{"compound": "Rh5Al3", "space_group": "Cmmm, orthorhombic", "system": "biaxial ε∥ = -1%, (010) plane", "method": "BLYP", "D(E) averaged from about 0.2 eV below to about 0.2 eV above EF [states/eV per atom]": 0.609}
{"compound": "Mn3Ru4Zn", "space_group": "R-3m, rhombohedral", "system": "constrained to the Ta3Ru4Zn lattice", "method": "r²SCAN", "remark": "doubtful", "net magnetization [μB per atom]": 1.08}
{"compound": "blue gold (AuIn2)", "system": "[001]–[110] shear strain: +3.6%", "method": "r²SCAN", "remark": "doubtful: the k-mesh, or the interpolation on it, may be too coarse", "D(E) averaged from about 0.2 eV below to about 0.2 eV above EF [states/eV per atom]": 0.334, "Fermi-surface average of vF [10⁵ m/s]": 11.79}
{"compound": "MoWSe6", "space_group": "P4mm, tetragonal", "method": "GGA-PBEsol", "remark": "doubtful", "D(E) averaged from about 0.2 eV below to about 0.2 eV above EF [states/eV per atom]": 0.333}
{"compound": "SnCd2S2Se", "space_group": "I4mm, tetragonal", "system": "biaxial ε∥ = -0.75%, (110) plane", "method": "r²SCAN", "D(E) averaged from about 0.2 eV below to about 0.2 eV above EF [states/eV per atom]": 0.113, "ΔE vs. the undeformed cell [meV/atom]": 1.321, "average in-plane stress (tensile positive) [GPa]": -1.081}
{"compound": "BaAg2O2", "space_group": "I41/amd, tetragonal", "method": "r²SCAN", "mass density [g/cm^3]": 6.902, "average nearest-neighbor distance [Å]": 2.178, "unit-cell edge length a [Å]": 5.856, "lattice parameter c [Å]": 10.81, "average distance from the Ag site to its 2 nearest neighbors [Å]": 2.077}
{"compound": "ZrNi2Ge", "space_group": "P63/mmc, hexagonal", "system": "biaxial ε∥ = +2.4%, (0001) plane", "method": "r²SCAN", "unit-cell edge length a [Å]": 4.126, "lattice parameter c [Å]": 7.971, "mass density [g/cm^3]": 7.948, "average nearest-neighbor distance [Å]": 2.522, "min. Ni–1NN distance [Å]": 2.475, "maximum distance from Ni to its first-shell neighbors [Å]": 2.735}
{"compound": "Cs2RbRuF6", "space_group": "I4/m, tetragonal", "method": "v2-sregTM", "calculated E_gap [eV]": 0.00}
{"compound": "EuMg2", "space_group": "P6/mmm, hexagonal", "method": "PBEsol+SOC", "calculated E_gap [eV]": 0.00}
{"compound": "Pb2ZnO2Cl2", "space_group": "C2/m, monoclinic", "system": "constrained to the Sn2ZnO2Cl2 lattice", "method": "rev-vdW-DF2", "harmonic mean of the directional hole effective masses [m_e]": 1.077}
{"compound": "CoAgCu2", "space_group": "Pmm2", "method": "GGA-PBEsol", "enthalpy of formation [eV/atom]": 0.22}
{"compound": "BaRuN3", "space_group": "Cmcm", "method": "OFR2", "atomic volume [Å3/atom]": 15.7}
{"compound": "Sb3Se4", "space_group": "R-3m", "method": "r²SCAN+D4", "calculated E_gap [eV]": 0.00}
{"compound": "In2S3 (indium sulfide)", "space_group": "Cc, monoclinic", "system": "-4.5% [010] uniaxial strain, lateral dimensions fixed", "method": "CAM-B3LYP", "calculated E_gap [eV]": 5.42, "experiment": "unstrained In2S3 (β, I41/amd): band gap 2.0 eV"}
{"compound": "La2TiGeO7", "space_group": "Cmc21, orthorhombic", "method": "GGA-PBEsol", "remark": "doubtful", "harmonic mean of the directional hole effective masses [m_e]": 3.248}
{"compound": "L10 PtNi", "space_group": "P4/mmm, tetragonal", "method": "OFR2", "atomic volume [Å3/atom]": 12.9}
{"compound": "Ta2MoS2Se4", "space_group": "P3m1", "method": "vdW-DF-cx", "atomic volume [Å3/atom]": 20.9}
{"compound": "CoLa2C2", "space_group": "I4/mmm, tetragonal", "method": "AM05", "D(E) averaged from about 0.2 eV below to about 0.2 eV above EF [states/eV per atom]": 0.854, "largest atomic spin magnetic moment [Bohr magnetons]": 0.000}
{"compound": "β-molybdenum disilicide", "system": "[11-20] axis strained uniaxially by -1%", "method": "HSE", "calculated min. direct gap [eV]": 1.114, "50th-percentile optical transition energy [eV]": 4.258, "ΔE vs. the undeformed cell [meV/atom]": 1.843, "applied uniaxial stress (σ > 0 for tension) [GPa]": -4.347}
{"compound": "SrCa2Al4O9", "space_group": "R32, rhombohedral", "method": "HSE", "calculated min. direct gap [eV]": 4.929}
{"compound": "Tl2CdZnF6", "space_group": "Fm-3m, cubic", "method": "PET-MAD-S 1.6 (machine-learned potential)", "atomic volume [Å3/atom]": 15.4}
{"compound": "Al2Se3S2", "space_group": "Cm, monoclinic", "system": "constrained to the In2Se3S2 lattice", "method": "rev-vdW-DF2", "remark": "doubtful", "harmonic mean of the directional hole effective masses [m_e]": 1.186}
{"compound": "C4H20Cl6Ir2O6", "space_group": "P-1", "system": "+1.6% biaxial strain in the (001) plane", "method": "r²SCAN+D3(BJ)-ATM", "remark": "doubtful", "harmonic mean of the directional hole effective masses [m_e]": 7.177}
{"compound": "SnGeO3", "space_group": "Cmcm", "method": "optB88-vdW", "remark": "doubtful: it relaxed to a cell whose proportions differ from the given one's by over 8%", "harmonic mean of the directional hole effective masses [m_e]": 1.576}
{"compound": "C40 titanium disilicide", "space_group": "P6222, hexagonal", "system": "[1-100] axis strained uniaxially by +1.5%", "method": "HSEsol", "D(E) averaged from about 0.2 eV below to about 0.2 eV above EF [states/eV per atom]": 0.307, "ΔE vs. the undeformed cell [meV/atom]": 3.223, "applied uniaxial stress (σ > 0 for tension) [GPa]": 5.003}
{"compound": "Pd4InGa5", "space_group": "Cm, monoclinic", "system": "[010]–[100] shear strain: +6.75%", "method": "GGA-PBEsol", "D(E) averaged from about 0.2 eV below to about 0.2 eV above EF [states/eV per atom]": 0.285, "ΔE vs. the undeformed cell [meV/atom]": 9.643, "shear stress σs [GPa]": 2.791}
{"compound": "SrIn2S4 (strontium indium sulfide)", "space_group": "I422, tetragonal", "method": "MS2", "harmonic mean of the directional hole effective masses [m_e]": 0.966}
{"compound": "Nb5WCo4", "space_group": "P4/mmm", "system": "+1.5% uniaxial strain along [001]", "method": "r²SCAN", "unit-cell edge length a [Å]": 3.188, "lattice parameter c [Å]": 14.46, "mass density [g/cm^3]": 9.989, "average nearest-neighbor distance [Å]": 2.665, "min. W–1NN distance [Å]": 2.758, "maximum distance from W to its first-shell neighbors [Å]": 3.188}
{"compound": "TaTi4S7Se3", "space_group": "P3m1", "method": "HSE06+D3(BJ)", "D(E) averaged from about 0.4 eV below to about 0.4 eV above EF [states/eV per atom]": 0.220}
{"compound": "GaAl3P2As2", "space_group": "Cmm2", "method": "r²SCAN", "atomic volume [Å3/atom]": 21.6}
{"compound": "Al3B3Sb4As2", "space_group": "P3m1, trigonal", "method": "r²SCAN", "mass density [g/cm^3]": 4.756, "average nearest-neighbor distance [Å]": 2.341, "unit-cell edge length a [Å]": 3.922, "lattice parameter c [Å]": 19.66, "avg. 1NN shell distance (Sb site) [Å]": 2.442}
{"compound": "FeB", "space_group": "Cmcm", "method": "r²SCAN-L", "net magnetization [μB per atom]": 0.70, "experiment": "FeB (FeB type, Pnma): saturation moment per atom 0.56 μB (bulk magnetic measurements)"}